Calculated properties

Y5Ru2Au [Fmmm], neutral interstitial Ar atom (Ar_i), supercell size: 32 atoms, reference: pure elements
functional: PBEsol
E_f: 3.64 eV

YSeF [P-6m2], La substituting for Y (La_Y), substituted fraction x = 1/8
functional: r²SCAN
lattice constant a: 4.002 angstrom
unit-cell parameter c: 4.039 angstrom
average bond length at the dopant site (3 nearest neighbors): 2.420 angstrom
ΔV/V (per-atom volumes): 2.224 %

BeZnS2 [Cm], (010) facet, slab thickness = 9.0 Å
functional: BEEF-vdW
remark: doubtful: it includes the strain energy of another functional's geometry
surface formation energy: 0.53 J/m^2

CoAg2Cu3 [P-3m1], (10-10) surface, 4.6 Å film
functional: PBEsol
average nearest-neighbor distance: 2.454 angstrom
height difference between the highest and lowest nuclei in the film: 4.095 angstrom
shortest interatomic distance d_min: 2.258 angstrom

Sc2Cu2Bi [P4/mbm], (101) facet, slab thickness = 10.0 Å
functional: r²SCAN
work function φ: 3.29 eV

Np2Pt2In [P4/mbm], (100) facet, slab thickness = 3.8 Å
functional: PBEsol
work function φ: 3.49 eV

BaAg4Sb2 [P42/mnm], (001) facet, slab thickness = 11.2 Å
functional: HSE06
remark: doubtful: it includes the strain energy of another functional's geometry
surface formation energy: 0.56 J/m^2

YFBr2 [P63/mmc], sheet, 3 layers
functional: HSE06+D3
computed band gap: 5.19 eV

YNb2Pd9 [P4/mmm], Ta substituting for Nb (Ta_Nb), substituted fraction x = 1/8
functional: MACE-MPA-0 (machine-learned potential)
substitution energy: -0.23 eV

CaVAs2O8 [C2/m], (100) facet, slab thickness = 12.0 Å
functional: EV93
total magnetic moment per atom: 0.03 μ_B/atom

Ta4WMo5 [P4/mmm]
functional: EAM (force field)
cell volume per atom: 16.5 A^3/atom

Zr2Ti3NbN6 [Pm], neutral Zr-on-Ti antisite (site 2 of 3), 24-atom cell
functional: MVS
density of states within about 0.4 eV of the Fermi energy: 0.361 states/eV per atom

Hf2Ti2C3N [R-3m], (11-20) facet, slab thickness = 6.3 Å
functional: PBEsol
computed band gap: 0.00 eV

Zn4Al3 [P63/m], neutral antisite Al on the Zn sublattice (Al_Zn) (next to 3 Al and 9 Zn), 28-atom supercell
functional: MS-PBEl
density of states within about 0.4 eV of the Fermi energy: 0.353 states/eV per atom

Mg2CdTeO6 [R3]
functional: CAM-B3LYP
computed widest band gap in the vicinity of the Fermi level: 6.830 eV
computed E_gap (HOMO-LUMO): 6.830 eV

MoRu6 [C2/m], (001) facet, slab thickness = 11.9 Å
functional: optB88-vdW
density of states within about 0.2 eV of the Fermi energy: 1.175 states/eV per atom

TaNb3S8 [R-3m]
functional: LDA
remark: doubtful: it includes the strain energy of another functional's geometry
enthalpy of mixing ΔH_mix from the R-3m end members TaS2 and NbS2: -1.338 meV atom⁻¹

ScAuIn [P-62m], neutral Au vacancy (next to 6 In and 3 Sc), 27-atom cell
functional: PBEsol
density of states within about 0.4 eV of the Fermi energy: 0.459 states/eV per atom

AuAl [P63/mcm], (0001) surface, 7.1 Å film
functional: HSEsol
remark: doubtful
density of states within about 0.2 eV of the Fermi energy: 0.301 states/eV per atom

L12 TaCo3 [Pm-3m], Ru substituting for Ta (Ru_Ta), substituted fraction x = 1/8
functional: r²SCAN
density of states within about 0.4 eV of the Fermi energy: 0.939 states/eV per atom

CdAl4Sb2As2Se [Pm]
functional: MACE-MPA-0 (machine-learned potential)
enthalpy of mixing ΔH_mix from the R3m end members CdAl4As4Se and CdAl4Sb4Se: 21.53 meV atom⁻¹

CoBiAsO5 [P-1], neutral interstitial Li atom (Li_i), supercell size: 32 atoms, reference: pure elements
functional: r²SCAN
E_f: -0.52 eV

Sc4Ru2GaSn [R-3m]
functional: PBEsol
density of states within about 0.4 eV of the Fermi energy: 0.510 states/eV per atom

Zr4NS [I41md]
functional: HSE06
remark: doubtful: it includes the strain energy of another functional's geometry
enthalpy of formation: -1.21 eV/atom